DFT results

At the DFT-PBEsol level, AlB₄N₅ (space group R3m) (-1% biaxial strain parallel to (101̄0)) shows a computed energy band gap of 2.53 eV.
At the DFT-PBEsol level, ZrVSi4 (space group P2) shows a formation enthalpy of -0.56 eV/atom.
According to LAK, ScBN₂ (space group P3m1) (remark: doubtful) has an electron effective mass of 0.84 m_e.
According to DFT-r2SCAN, InGaTe2 (space group I222) (at 4 GPa) has a mean atomic volume of 27.4 Å³ per atom.
At the PET-OMat-S (machine-learned potential) level, Ca₂TiFeO₆ (space group P4/mmm) shows a Voigt–Reuss–Hill shear modulus of 84.33 GPa, a VRH-averaged elastic modulus E of 215.1 GPa, a C11 of 274.7 GPa, a C12 of 96.85 GPa, a C13 of 97.53 GPa and a C33 of 304.7 GPa.
At the PBEsol+U level, La2CoSnO6 (space group Fm-3m) (at 10 GPa) shows a DOS near EF (about ±0.2 eV) of 0.512 states/eV per atom, a spin polarization ratio near the Fermi energy of -99.93 % and a largest on-site spin moment of 2.714 μB.
According to LAK, ordered Si₀.₅Ge₂.₅N₄ (space group Pm) (+1.5% biaxial strain parallel to (001)) has a computed direct band gap of 3.194 eV.
According to PW91, AlCu (space group P6₃/mmc) has a DOS near EF (about ±0.2 eV) of 0.434 states/eV per atom and an average Fermi velocity of 9.494 10⁵ m/s.
At the DFT-PBEsol level, RbScNb2O6 (space group I-42m) shows a mean atomic volume of 12.2 Å³ per atom.
According to DFT-r2SCAN, Na₂Sb₄O₁₁ (space group R3̄c) (+2% biaxial strain parallel to (101̄0)) (remark: doubtful) has a computed direct band gap of 1.409 eV.
According to DFT-PBEsol, cubic BaSnO₃ (space group Pm3̄m) has a crystallographic density Dx of 7.201 g/cc, a mean nearest-neighbour (NN) spacing of 2.232 angstrom, a lattice parameter a of 4.123 angstrom and a smallest separation between any tin atom and another atom of 2.062 angstrom. As measured, it has a density of 7.24 g/cm³ (cubic, 298 K) and a = 4.108 Å (cubic perovskite).
At the DFT-PBE level, Ni₂Zn₃Si (space group Fd3̄m) (at 9 gigapascals) shows a mean atomic volume of 12.1 Å³ per atom.
At the r2SCAN+rVV10 level, AlPb₂TaO₆ (space group Amm2) shows a formation enthalpy of -2.48 eV/atom.
According to DFT-PBEsol, TaNbBi2 (space group Pc) has a mean atomic volume of 22.3 Å³ per atom.
According to HSEsol, KBiHf₂O₆ (space group Amm2) (at 10 gigapascals) has a computed energy band gap of 5.09 eV.
According to rev-vdW-DF2, SnSeTe (space group P6̄m2) (lattice fixed to that of MoSeTe) has a DOS near EF (about ±0.2 eV) of 0.643 states/eV per atom.